Simulation summary

Crystal  Symmetry  System  Functional  net magnetization [μ_B/atom]
Co3 Fe1  #221  (1 1 1)-oriented surface, film thickness 4.0 Å  DFT (PBEsol)  1.89